Calculated properties

Task: estimate the MS-PBEl result for a slab cut parallel to the (110) plane of TiV<sub>2</sub> (thickness: approx. 9 Å).
Answer: work function 4.6 eV

Q: What does DFT (r2SCAN) give for orthorhombic LaVO<sub>3</sub> (remark: not the ground state)?
A: The c lattice constant is 5.541 Å.
Experiment gives it a = 5.554, c = 7.85 Å (Guinier X-ray diffraction, on the paper's own axes).

Q: What does DFT (r2SCAN) give for an As dopant on a Se site (site 2 of 3) in Cs<sub>2</sub>La<sub>2</sub>SSe<sub>3</sub> (#156) (x_As = 8.33%)?
A: The a is 4.438 Å, the c lattice constant is 16.67 Å, the average of the 3 shortest interatomic distances from the doping site is 3.067 Å and the relative variation of the volume per atom is 0.231 %.

Q: What does DFT (r2SCAN) give for a Ta dopant on a Sn site in Hf<sub>2</sub>SnGeO<sub>8</sub> (#6) (1 out of 4)?
A: The total magnetization of the cell is 0.926 μB and the maximum local spin moment is 0.362 μB.